bare Ru(0001), tris(acetylacetonato)rhodium adsorbed, 1.57 nm² cell by transition-state theory on r²SCAN+rVV10 (remark: crowded by its periodic images; the adsorbed molecule has a nearly broken bond) => Arrhenius activation energy E_a,des for desorption of the intact molecule, T = 250 °C 4.67 eV, log10 of the pre-exponential for desorption of the adsorbed molecule without reaction, in s⁻¹, at 250 °C 22.6, log10(k_des/s⁻¹) for molecular desorption at 150 °C -33.1, log10(k_des/s⁻¹) for molecular desorption at 250 °C -22.4, log10(k_des/s⁻¹) for molecular desorption at 350 °C -15.2, log10(k_des/s⁻¹) for molecular desorption at 450 °C -10.0
OH-terminated amorphous HfO2 (6.7 OH nm⁻²), reaction Hf(NMe2)4 → HfC8H24N4(H)* (in which the surface's O-H bond parts, with what it took from the surface in brackets; Hf(NMe2)4 = tetrakis(dimethylamido)hafnium) at a full inhibitor layer of benzoic acid (bound by PhCOOH + OH* → C7H5O2* + H2O; 5.0 per nm²), surface cell area 1.19 nm², p = 10 Pa by transition-state theory on optB88-vdW//r²SCAN+rVV10 (remark: not checked against measurements; a surface atom is drawn up, over an unknown barrier; from a constrained structure, not a true saddle; one patch of a glass that a learned potential made; the final products' energy is unknown; with estimated vibrations) => log10 of the net turnover frequency in s⁻¹ at 150 °C, neglecting competing reactions -40.3, log10 of the net turnover frequency in s⁻¹ at 250 °C, neglecting competing reactions -33.6, log10 of the net turnover frequency in s⁻¹ at 350 °C, neglecting competing reactions -29.1
bare TiN(100), MoO2Cl2 adsorbed on a full inhibitor layer of 2,2,6,6-tetramethyl-3,5-heptanedione (enol) (bound by Hthd → C11H19O2* + ½ H2; 1.7 per nm²), 1.78 nm² cell, gas at 10 Pa by transition-state theory on rev-vdW-DF2//r²SCAN+rVV10 (remark: not checked against measurements; it binds more strongly between the inhibitors; its electronic state is in doubt; the adsorbed precursor is ionized, so this holds only at about one per cell; with estimated vibrations) => log10 of the equilibrium fractional coverage by the intact molecule at 400 °C, ignoring reactions -5.7
Si(100)-(2×1) surface with one OH and one H per dimer and all OH groups aligned on one side of the row, tricarbonyl(2,3-dimethylbutadiene)ruthenium adsorbed, surface cell area 1.18 nm² by transition-state theory on optB88-vdW//r²SCAN+rVV10 (remark: not checked against measurements) => Arrhenius activation energy E_a,des for desorption of the intact molecule, T = 250 °C 0.74 eV, log10(k_des/s⁻¹) for molecular desorption at 150 °C 9.3, log10(k_des/s⁻¹) for molecular desorption at 250 °C 11.0, log10(k_des/s⁻¹) for molecular desorption at 350 °C 12.2, log10(k_des/s⁻¹) for molecular desorption at 450 °C 12.9
bare Cu(111), reaction [C2H5O]* + HfCl4 → Cl* + [C2H5O]HfCl3 at a full inhibitor layer of ethanol (bound by EtOH → C2H5O* + ½ H2; 4.7 per nm²), 1.48 nm² cell, gas at 10 Pa by transition-state theory on r²SCAN+rVV10 (remark: not checked against measurements; a lower path may exist; from a constrained structure, not a true saddle; the top may be a constrained point on the way into the layer; with estimated vibrations) => log10 of the net turnover frequency in s⁻¹ at 150 °C, neglecting competing reactions -0.2, log10 of the net turnover frequency in s⁻¹ at 250 °C, neglecting competing reactions -0.1, log10 of the net turnover frequency in s⁻¹ at 350 °C, neglecting competing reactions -0.1
OH-terminated amorphous Al2O3 (7.2 OH nm⁻²), reaction C10H23OSi* + H2 → C10H24OSi + H* at a full inhibitor layer of (dimethylamino)dimethyl(octyl)silane (bound by SiMe2(nOct)(NMe2) + H* → SiC10H23* + C2H7N; 2.7 per nm²), surface cell area 1.11 nm², p = 10 Pa by transition-state theory on ωB97M-V//r²SCAN+rVV10 (remark: r2SCAN+rVV10 missed its lab check on layers' densities and losses; crowded by its periodic images; includes a surface proton's move; one patch of a glass that a learned potential made; the slab has a lower form) => Arrhenius activation energy of the reaction from the adsorbed state at 250 °C 1.90 eV, log10 of the rate constant from the adsorbed state in s⁻¹ at 250 °C -6.8
bare tungsten(110), reaction [C2H5O]* + HfCl4 → Cl* + [C2H5O]HfCl3 at a full inhibitor layer of (3-aminopropyl)triethoxysilane (bound by APTES → SiC7H18NO2* + C2H5O*; 1.3 per nm²), surface cell area 1.48 nm², p = 10 Pa by transition-state theory on optB88-vdW//r²SCAN+rVV10 (remark: not checked against measurements; the reference layer relaxed to a lower form; with estimated vibrations) => log10 of the rate constant from the adsorbed state in s⁻¹ at 250 °C 1.9
wurtzite CoO(0001) with 5.7 bridging OH per nm² (a model of cobalt's native oxide), H2 adsorbed on a full inhibitor layer of ethanol (bound by EtOH + OH* → C2H5O* + H2O; 5.7 per nm²), 1.40 nm² cell by rev-vdW-DF2//r²SCAN+rVV10 (remark: r2SCAN+rVV10 missed its lab check on layers' densities and losses; includes a rearrangement of the surface; the reference surface relaxed to a lower form; this method nearly closes the oxide's gap) => non-dissociative adsorption energy (negative if bound) -0.10 eV
native oxide of molybdenum, modeled as amorphous MoO3 with 4.1 OH per nm², reaction O-H* + Ru(PhEt)(Et-chd) → O-Ru(Et-chd)(PhEt·H)* (Ru(PhEt)(Et-chd) = (1-ethyl-1,4-cyclohexadiene)(ethylbenzene)ruthenium), surface cell area 1.46 nm² by optB88-vdW//r²SCAN+rVV10 (remark: not checked against measurements; one patch of a glass that a learned potential made) => energy change of reaction from isolated reactants to adsorbed products -1.45 eV
bare molybdenum(110), reaction Mo(MeCp)(CO)2(NO) → O* + C8H7MoNO2* (Mo(MeCp)(CO)2(NO) = dicarbonyl(methylcyclopentadienyl)(nitrosyl)molybdenum) at a full inhibitor layer of aniline (bound by aniline → C6H6N* + ½ H2; 2.6 per nm²), less one molecule per cell,, surface cell area 1.54 nm², p = 10 Pa by transition-state theory on rev-vdW-DF2//r²SCAN+rVV10 (remark: not checked against measurements; with estimated vibrations) => Arrhenius activation energy of the reaction from the adsorbed state at 250 °C 0.08 eV, log10 of the rate constant from the adsorbed state in s⁻¹ at 250 °C 12.3, log10 k_r (reverse reaction, k_r in s⁻¹) at 250 °C -19.4, log10 of the reaction probability at 250 °C 0.0
bare rhodium(111), MoO2Cl2 adsorbed on a full inhibitor layer of butanethiol (bound by BuSH → C4H9S* + ½ H2; 7.0 per nm²), surface cell area 0.99 nm², p = 10 Pa by transition-state theory on rev-vdW-DF2//r²SCAN+rVV10 (remark: not checked against measurements; its electronic state is in doubt; r2SCAN+rVV10's magnetism here may be an artefact; with estimated vibrations) => log10 of the equilibrium fractional coverage by the intact molecule at 400 °C, ignoring reactions -10.2
amorphous WO3 with 4.1 OH per nm² (a model of tungsten's native oxide), carrying the product of O-H* + Mo(NtBu)2(NMe2)2 → O-Mo(NtBu)2(NMe2)* + HNMe2, reaction Mo(NtBu)2(NMe2)* + H2 → MoH(NtBu)(NHtBu)(NMe2)*, 1.46 nm² cell by rev-vdW-DF2//r²SCAN+rVV10 (remark: not checked against measurements; one patch of a glass that a learned potential made; the precursor's own reaction is doubtful) => reaction barrier from the adsorbed state 1.59 eV, E_TS − E(separated reactants) 1.49 eV, energy change of reaction from isolated reactants to adsorbed products -0.10 eV